First-principles data

crystal; case; functional; remark; result
second intermediate in the aqueous cleavage of the Si-O bond of Si(OH)2-O in the ring Si(OH)2O(SiH2O) (a cluster model of strained SiO2) by H3PO4; "3 further explicit waters, etchant at 1 mol/L, associative path; at this point: adduct"; B3LYP-D4/C-PCM; -; Si–O_LG distance (LG: leaving group) 1.688 angstrom
polar orthorhombic (Pca21) HfO₂ with 75% Zr on the cation sites, the dopants filling adjacent cation planes in turn, normal to the a axis; no applied stress or strain, modeled with a Zr₂₄Hf₈O₆₄ cell; r2SCAN+rVV10; not checked against measurements; "bulk modulus (Voigt–Reuss–Hill average) 217 GPa; G_VRH 113 GPa"